At the HSE06 level, P substituting for O in GeO (Pca21) (1 in 16) shows a theoretical maximum gap around the Fermi energy of 1.120 eV, a theoretical energy separation between the highest filled and lowest empty states of 0.833 eV, a M_tot per cell of 1 Bohr magnetons and a maximum spin magnetic moment on a single atom of 0.234 Bohr magnetons.
At the BEEF-vdW level, a MgCuP(10-10) slab (P-62m, hexagonal) (16.3 Å film) (remark: doubtful: it includes the strain energy of another functional's geometry) shows a γ_surf of 1.1 J/m2.
According to LDA, Pb2Sn2Se2STe (Amm2) (remark: doubtful: the gap is so narrow that the bands may be inverted) has a me* of 0.25 m_e.
At the PBEsol level, the (100) surface of Cu2ZnAl2 (Pmmn) (8.1 Å film) shows a work function Φ of 4.6 eV.
At the PBEsol level, a NaCuBrI(11-20) slab (P3m1, trigonal) (8.7 Å film) shows a γ_surf of 0.1 J/m2.
At the BEEF-vdW level, Ni substituting for Cu in PdCuF6 (R-3) (1 in 4) (remark: doubtful: it includes the strain energy of another functional's geometry) shows a substitution energy of -0.9 eV.
At the PBEsol level, Cd substituting for Tl in Tl2Pt2O7 (Fd-3m) (1 in 8) shows a theoretical maximum gap around the Fermi energy of 0.690 eV and a theoretical energy separation between the highest filled and lowest empty states of 0.000 eV.
At the MACE-MPA-0 (machine-learned potential) level, a ZrCuGa(11-20) slab (P-6m2, hexagonal) (10.4 Å film) shows a γ_surf of 1.6 J/m2.
At the r2SCAN level, neutral antisite germanium on the gallium sublattice in LaZn2GaGe (P4/nmm, tetragonal) (40-atom cell, from the pure elements) shows a defect formation energy of 0.4 eV.
At the r2SCAN level, ZrScIr3In2 (Pm, monoclinic) shows an average distance from Sc to its 11 nearest neighbors of 2.965 Å and an average distance from Zr to its 11 nearest neighbors of 2.965 Å.
According to r²SCAN+D4, an ordered In0.75Ga0.25As(11-20) slab (P3m1, trigonal) (8.4 Å film) has a γ_surf of 0.6 J/m2.
According to PBEsol, the (110) surface of TiVRhGa (F-43m) (6.5 Å film) has a density of states within about 0.2 eV of the Fermi energy of 0.995 states/eV per atom, a near-EF spin polarization of 13.94 % and a maximum spin magnetic moment on a single atom of 2.022 Bohr magnetons.